Calculated properties

With PBEsol, we obtain for the RuO2(110)-supported Ag_4 cluster (bare support) (lowest flat-lying form) (remark: the slab's magnetism may be an artefact) a minimum intra-cluster Ag-Ag bond length of 2.58 Å, a d_min(O_surf) of 2.17 Å, a sum of the Bader charges of the cluster atoms of 1.04 e, a sum of the Hirshfeld spin moments of the cluster atoms of 0.0 μB and a cluster/support interaction energy with the isolated cluster kept at its adsorbed geometry (positive for attraction) of 4.98 eV.